First-principles data

Ru(0001) surface with a 1/4 ML p(2×2) oxygen adlayer in hcp hollow sites, C atom (bonded to 2 H, O and C) of intact adsorbed EtOH, coverage 0.99 per nm² by RPBE ΔSCF on r²SCAN+rVV10 geometries => C 1s binding energy (referenced to the Fermi level, calibrated to one measured line) 286.40 eV
the aqueous cleavage of the Si-Si bond of SiH2(OH)-SiH2BH3⁻ (a cluster model of boron-doped silicon) by OH⁻, 3 further explicit waters, etchant at 1 mol/L, associative path by ωB97M-V/C-PCM//B3LYP-D4 (remark: this method missed its lab check; the change with temperature is unreliable; continuum solvation is poor at so high a charge; B3LYP-D4 and ωB97M-V disagree, so the saddle may be misplaced) => log10 k (Eyring, per bond, k in s⁻¹, 80 °C, 1 M etchant) -2.2
diamond cubic Si (space group Fd-3m), B on Si's site next to interstitial C, charge +1 by DFT (r2SCAN) (remark: such values missed their lab check; one k-point can split like atoms by about 0.3 eV; the frozen core may make Si's shifts 10 to 20% too large) => initial-state chemical shift of the Si 2p binding energy with respect to the defect-free host, averaged over 3 atoms located 2.3 Å from the center of the defect 1.10 eV, initial-state Si 2p BE shift vs. pristine bulk (one atom, 2.6 Å from defect center) 0.26 eV, initial-state chemical shift of the Si 2p binding energy with respect to the defect-free host, averaged over 6 atoms located 3.7 Å from the center of the defect 0.40 eV, initial-state chemical shift of the Si 2p binding energy with respect to the defect-free host, averaged over 3 atoms located 3.9 Å from the center of the defect 0.35 eV, initial-state chemical shift of the Si 2p binding energy with respect to the defect-free host, averaged over 3 atoms located 4.0 Å from the center of the defect 0.26 eV
Mo (space group #229), Se replacing Mo at the peak of the γ-surface path for a 1/2[1-11] displacement on (110) by DFT (r2SCAN) (remark: not checked against measurements; the reference site may not be converged) => segregation energy at the site closest to the fault plane (negative = bound) -1.155 eV, Δγ per 1% of sites (dilute random solution estimate) -56.2 mJ/m²
CoCp2 adsorbed on α-cristobalite SiO2(101) with 4.9 Si-CH3 per nm², coverage 0.61 per nm², intact by r²SCAN+rVV10 => adsorbate charge state from Bader charge analysis (net charge, electron gain negative) 0.02 e, adsorption-induced vacuum level shift -0.03 eV, adsorbate spin magnetic moment from Hirshfeld partitioning (absolute value) 0.99 μB
Rh single atom + V_S(top) in free-standing 1T-TiS<sub>2</sub> monolayer, where it lands from below by r²SCAN+rVV10 (remark: this method missed its lab check) => out-of-plane position relative to the sheet center plane -1.60 Å
wurtzite AlN containing 33.3 at.% ytterbium relative to total cations, stress-free, one quasi-random Al32Yb16N48 cell, single domain by DFT (r2SCAN) (remark: the same calculation in r2SCAN+rVV10 missed its lab check) => piezoelectric charge coefficient (d33) 16.9 pm/V, piezoelectric charge coefficient (d31) -6.9 pm/V, piezoelectric charge coefficient (d15) -3.7 pm/V, film piezoelectric modulus d33,f under substrate clamping, along c 9.30 pm/V
an isolated pair of neutral In and Tl atoms, lowest electronic state found, relative to the separate atoms by scalar-relativistic PBE0 (remark: not checked against measurements) => interatomic potential energy U(r) at r = 0.4 Å 8651.0 eV, interatomic potential energy U(r) at r = 0.45 Å 6048.5 eV, interatomic potential energy U(r) at r = 0.5 Å 4379.2 eV, interatomic potential energy U(r) at r = 0.6 Å 2463.9 eV, interatomic potential energy U(r) at r = 0.7 Å 1428.2 eV, interatomic potential energy U(r) at r = 0.8 Å 851.1 eV
Pt(111) (clean) vs. a-HfO<sub>2</sub> (6.7 OH nm⁻²), initial uptake of tetrakis(dimethylamido)hafnium after the inhibitor bis(dimethylamino)dimethylsilane (100 Pa; a full layer wherever it stays), precursor at 10 Pa by transition-state theory on r²SCAN+rVV10 (no better than guessing on published processes) (remark: this method missed its lab check on sticking probabilities; first steps on ideal surfaces, not a film's selectivity; one patch of a glass that a learned potential made; the limits are for a further step that takes 1 s or no time; this approach missed its lab check on selectivity; uptake on HfO2 is rough; uptake on Pt(111) may be too high) => log10 uptake-rate ratio, Pt(111) over HfO<sub>2</sub>, at 150 °C (lower bound) 10.1, log10 uptake-rate ratio, Pt(111) over HfO<sub>2</sub>, at 250 °C (lower bound) 10.0, log10 uptake-rate ratio, Pt(111) over HfO<sub>2</sub>, at 350 °C (lower bound) 8.8, upper bound on log10 of the uptake-rate ratio, Pt(111) to HfO<sub>2</sub>, at 150 °C 15.3, upper bound on log10 of the uptake-rate ratio, Pt(111) to HfO<sub>2</sub>, at 250 °C 14.2, upper bound on log10 of the uptake-rate ratio, Pt(111) to HfO<sub>2</sub>, at 350 °C 12.4
gaseous NbI5, the monomer of Nb2I10, from the crystal with space group P-1, 1 formula unit per primitive cell by rev-vdW-DF2 => electric dipole moment 0.02 D, harmonic frequency of the softest vibrational mode 20 cm^-1
AlHBr<sub>2</sub> on Al-terminated gamma-TiAl(110) by optB88-vdW//rev-vdW-DF2 (remark: the same calculation in rev-vdW-DF2 missed its lab check) => adsorbate binding energy (negative = attractive) -2.07 eV, formation energy (reference species: Al(s), HBr(g), H<sub>2</sub>(g)) -3.95 eV
gas-phase dissociative electron attachment e⁻ + ZrF2(NMe2) → ZrF(NMe2)⁻ + F by B2GP-PLYP-D3(BJ)//ωB97X-D3(BJ) (remark: not checked against measurements) => 0 K thermochemical threshold energy 6.35 eV
the aqueous conversion of [Sn(C2H3N3)(H2O)3]²⁺ (distorted seesaw, singlet, ligand bound by 1 ring N, protonated at ring N) to [Sn(C2H3N3)(H2O)4]²⁺ (square pyramidal, singlet, ligand bound by 1 ring N, protonated at ring N), balanced by liquid water; ligand, in any protonation state: 1,2,4-triazole by PBE0-D3(BJ)/SMD//B3LYP-D4 with no outer waters (remark: not checked against measurements) => standard Gibbs free energy change at 25 °C 5.1 kJ/mol
a free-standing (-111) film of 2 cation layers cut from monoclinic (P21/c) Hf0.5Zr0.5O2, Hf and Zr in alternate planes, with 4 H2O taken up on each face per 44 Å² cell by HSE06 on r²SCAN+rVV10 geometries (remark: not checked against measurements; some molecules are loosely bound and turn easily; sensitive to the arrangement of H; the k-mesh can miss a band edge) => E<sub>vac</sub> − E<sub>CBM</sub>(bulk) averaged over both faces 0.80 eV
amorphous In-Ga oxide (In:Ga = 1:5), O atom (bonded to 3 Ga at 1.84 to 2.00 Å), defect-free, quenched sample 2 by HSE06 on r²SCAN geometries (remark: such values missed their lab check; a learned potential made the glass; the sign means little, as η is near 1) => ¹⁷O quadrupole coupling constant (C_Q) 3.86 MHz
aqueous cleavage of the Hf-O bond of Hf(OH)3-OY(OH)2(H2O) (a cluster model of doped or mixed HfO2) by HCl, 3 further explicit waters, etchant at 1 mol/L, its parts already together, a path on which the metal first binds the new group by ωB97M-V/SMD//B3LYP-D4 (remark: this method missed its lab check; includes the metal's uptake of water; the metal may hold too few waters; forms with a further bridge, which can be much lower, were left out) => electronic energy of the entrance-channel complex relative to the separated-reactant asymptote -226.7 kJ/mol, electronic energy of the Hf–Cl bond-forming first transition state with respect to the separated reactants -216.2 kJ/mol, electronic energy ΔE of the intact-bond intermediate with a new non-aqua ligand on the metal, measured from the isolated reactants -235.0 kJ/mol, electronic energy ΔE of the second TS (rupture of the Hf–O bond) measured from the separated reactants -160.9 kJ/mol, electronic energy of the post-reaction complex with respect to the separated reactants -166.0 kJ/mol
bare rutile SnO2(110), ordered monolayer of the thiol C18H38S (R-SH → RS* + H*, R = octadecyl, H* on a surface anion), 3.11 molecules per nm², 2 per cell by rev-vdW-DF2 (remark: not checked against measurements; sensitive to the slab's thickness) => energy change per molecule on reaction of the gas with the uncoated surface (negative if energy is released) -3.25 eV, energy change per unit area on reaction of the gas with the uncoated surface (negative if energy is released) -10.1 eV/nm²
Cu<sub>2</sub>O (space group #224), N<sub>O</sub> by DFT (r2SCAN) (remark: the spin is unsure) => unpaired-electron count n<sub>unp</sub> at a net charge of +1 2, unpaired-electron count n<sub>unp</sub> at a net charge of -1 0.0
rutile-type TiO<sub>2</sub>–GeO<sub>2</sub> superlattice with (100) interfaces, 1 and 1 cation planes in turn, stress-free, space group Cmmm, the ideal rutile cell's axes, single domain at 0 K and fixed strain by DFT-LDA (remark: the same calculation in r2SCAN+rVV10 missed its lab check; undoped rutile TiO2 comes out much too soft) => average static permittivity ⟨ε<sub>s</sub>⟩ 56.5, ε<sub>⊥</sub>(ω = 0) normal to the layers 28.4, static dielectric tensor component ε<sub>aa</sub> 28.4, static relative permittivity along the b axis 28.4, static relative permittivity along the c axis 113
hydrogenation of hfac* by CH<sub>3</sub>CH<sub>2</sub>OH* to hfacH* and CH<sub>3</sub>CH<sub>2</sub>O* on Rh(111), Hhfac: hexafluoroacetylacetone (enol), hfac: hexafluoroacetylacetonate by rev-vdW-DF2 => O-H bond length in the transition state (breaking bond) 1.92 Å, transition-state O–H distance for the bond being formed 1.01 Å, rigid-slab imaginary frequency at the first-order saddle point, given as a positive number 30 cm^-1, Bader charge on the adsorbate in the transition state (net) -1.06 e, zero-point vibrational energy correction to the forward reaction barrier -0.05 eV
SiC (space group #186), 4H polytype, in tension along [2-1-10], other stresses relaxed by RPBE (remark: the same calculation in r2SCAN missed its lab check) => ideal strength in tension (first peak of the true stress vs. strain curve) 53.5 GPa
amorphous mixed oxide of indium, gallium and zinc in the atomic proportions 1:4:1, O atom (bonded to 2 Ga and 1 Zn at 1.82 to 1.98 Å), defect-free, quenched sample 2 by HSE06 on r²SCAN geometries (remark: such values missed their lab check; a learned potential made the glass; the sign means little, as η is near 1) => ¹⁷O quadrupole coupling constant (C_Q) 4.04 MHz
non-crystalline In-Zn oxide of metal composition In:Zn = 2:1, O atom (bonded to 5 In at 2.22 to 2.62 Å), defect-free, quenched sample 1 by LAK on r²SCAN geometries (remark: such values missed their lab check; a learned potential made the glass) => ¹⁷O quadrupole coupling constant (C_Q) -1.01 MHz
gas-phase dissociative electron attachment e⁻ + ZnMe(dmp) → Zn(dmp)⁻ (rearranged) + CH3, dmp: 3-dimethylaminopropyl by ωB97M-V//ωB97X-D3(BJ) (remark: not checked against measurements) => 0 K thermochemical threshold energy 2.68 eV
electron-impact production of H⁺ from gaseous PdH with neutral Pd and 2 free electrons in the final state by B2GP-PLYP-D3(BJ)//ωB97X-D3(BJ) (remark: not checked against measurements) => 0 K thermochemical threshold energy 15.72 eV
additional ruthenium atom in the amorphous LaAlO<sub>3</sub> matrix, charge -1, Fermi level at mid-gap, mean over cells' lowest sites by DD-PBE0 on r²SCAN geometries (remark: not checked against measurements; a learned potential made the glass) => solution energy with a gas-phase Ru atom as reference -0.42 eV
amorphous InGaZnO4 of low density (5.24 g/cm³), Ga atom (bonded to 4 O; 3.65 Å from the defect) at interstitial H (charge -1; as H on metal; nearest metals Zn at 1.7 Å, Zn at 1.8 Å, Zn at 2.9 Å, In at 3.0 Å and Ga at 3.6 Å) by HSE06 on r²SCAN geometries (remark: such values missed their lab check; a learned potential made the glass; usually not the lowest form at this charge; includes a lasting rearrangement of the glass) => C_Q (e²qQ/h) of ⁷¹Ga 6.1 MHz
breaking of the Al-O bond in a cluster model of Al<sub>2</sub>O<sub>3</sub>, Al(OH)F(H<sub>2</sub>O)-OAl(OH)<sub>2</sub>(H<sub>2</sub>O), on reaction with HCl in the aqueous phase, 3 further explicit waters, etchant at 1 mol/L, its parts already together, a path on which the metal first binds the new group by PBE0-D3(BJ)/SMD//B3LYP-D4 (remark: this method missed its lab check; includes the metal's uptake of water; the metal may hold too few waters; forms with a further bridge, which can be much lower, were left out) => Gibbs energy change ΔG for forming the prereaction complex from the separated reactants at 25 °C -58.3 kJ/mol, activation free energy from the separated reactants to the first transition state (Al–Cl bond formation) at 25 °C -17.9 kJ/mol, relative Gibbs energy ΔG of the intermediate (bond uncleaved, incoming non-water group bound to the metal, 25 °C, separated reactants as zero) -46.9 kJ/mol, ΔG of TS2 vs. separated reactants (Al–O cleavage, 25 °C) 11.6 kJ/mol, G(product complex) − G(separated reactants) at 25 °C -27.6 kJ/mol
amorphous mixed oxide of indium, gallium and zinc in the atomic proportions 2:1:1, O atom (bonded to 2 In, 1 Ga and 1 Zn; 3.26 Å from the defect) at an O vacancy holding two H (charge +2; as one H on metal and a hydroxyl; the missing O was bonded to 1 In, 1 Ga and 1 Zn; nearest metals Ga at 1.8 Å, Zn at 2.1 Å, In at 2.1 Å, Ga at 3.0 Å and Zn at 3.6 Å) by LAK on r²SCAN geometries (remark: such values missed their lab check; a learned potential made the glass; includes a lasting rearrangement of the glass) => ¹⁷O quadrupole coupling constant (C_Q) 3.06 MHz
Al<sub>7</sub>InN<sub>8</sub> (space group #8), Ta<sub>In</sub>, an ordered alloy by hybrid DFT (HSE06) => E<sub>ZPL</sub> (hole capture, initial charge +1) 3.37 eV, Franck-Condon shift d<sub>FC</sub> for capture of a hole by a center of charge +1 0.72 eV, avg. phonon energy (h⁺ capture at q = +1) 90 meV, lower bound on the Huang–Rhys factor S for hole capture in charge state +1 7.9, ΔE<sub>b</sub> (classical, nonradiative hole capture, q = +1) 2.46 eV, vertical emission energy for radiative hole capture by the +1 state 2.65 eV
Al,F-codoped t-Hf<sub>0.5</sub>Zr<sub>0.5</sub>O<sub>2</sub> (P42/nmc) with 3.12% Al on the cation sublattice and 1.56% F on the anion sublattice, stress-free, one quasi-random Zr16Hf15AlO63F cell by r²SCAN+rVV10 => effective coordination number of O 3.2, mean interatomic distance from O to its bonded neighbors 2.128 Å, effective coordination number of F 1.2, mean interatomic distance from F to its bonded neighbors 1.913 Å
W(CH3NCH2)(N(CH3)2) adsorbed on Si-terminated tetragonal WSi2(112) by RPBE//rev-vdW-DF2 (remark: the same calculation in rev-vdW-DF2 missed its lab check) => E<sub>form</sub> using solid W and CH<sub>4</sub>, NH<sub>3</sub> and H<sub>2</sub> gases as references 4.21 eV